PBEsol gives the (001) face of Sc5Si2Te2 (Cmce) (t_film = 10.8 Å) a γ_surf of 1.28 J/m2.

r2SCAN predicts that Ga2La2Zn3 (C2/m) has a density of states within about 0.4 eV of the Fermi energy of 0.550 states/eV per atom, an arithmetic mean of the Voigt and Reuss shear moduli of 31.02 GPa, an aggregate Young's modulus Y (VRH) of 79.93 GPa, a polycrystalline Poisson's ratio ν (Hill average) of 0.288, a polycrystalline P-wave velocity of 3.928 km/s and a transverse sound velocity vt of the polycrystalline aggregate of 2.142 km/s.

r²SCAN+SOC gives ordered Hf0.875Ti0.125C (C2/m) a density of states within about 0.4 eV of the Fermi energy of 0.126 states/eV per atom.

HISS predicts that Sc substituting for Pt (site 2 of 2) in D022 VPt3 (I4/mmm) (1 in 27) has a density of states within about 0.4 eV of the Fermi energy of 0.444 states/eV per atom, a spin polarization P close to the Fermi level of 29.16 %, a net spin magnetic moment per cell of 13.77 μB and a maximum site-projected spin moment of 2.071 μB.

r²SCAN+rVV10 predicts that Pb substituting for Ag in AgNiTe2 (R-3m) (1 in 7) has a density of states within about 0.4 eV of the Fermi energy of 0.559 states/eV per atom.

PET-OMAD-S (machine-learned potential) gives Pt3CuAl6 (P3m1) a volume of 15.6 A^3/atom.

WC predicts that the (110) surface of Y2CuTe (Cmcm) (7.9 Å film) (remark: doubtful: it includes the strain energy of another functional's geometry) has a γ_surf of 1.25 J/m2.

PBEsol predicts that the point defect N_O (1-fold site) in ordered Ba0.5Sr0.5SO4 (P-3m1) (substitution level 1/24) has a ΔE_sub of 5.22 eV.

PBEsol+D3(BJ) predicts that ordered In0.5Ga0.5S0.75Te0.25 (Pm) has a calculated largest Eg near the Fermi energy of 0.980 eV and a calculated gap between the highest occupied and lowest unoccupied levels of 0.980 eV.

MACE-MPA-0 (machine-learned potential) gives the point defect Va_V⁰ (next to 5 C and 1 N) in C3N3Ti4V2 (P4mm) (supercell size: 48 atoms, reference: pure elements) a defect formation energy of 5.07 eV.

r²SCAN+rVV10 gives the point defect v_Ti⁰ in CrRhTi2 (P4/mmm) (32-site supercell) a density of states within about 0.4 eV of the Fermi energy of 0.594 states/eV per atom, a spin polarization P close to the Fermi level of -56.94 %, a net spin magnetic moment per cell of 10.28 μB and a maximum site-projected spin moment of 2.237 μB.

evGW@r²SCAN predicts that V substituting for Al in AlSb (F-43m) (1 in 16) has a calculated largest Eg near the Fermi energy of 1.122 eV and a calculated gap between the highest occupied and lowest unoccupied levels of 1.122 eV. Measurements on undoped AlSb (F-43m) find a band gap of 1.6 eV (300 K).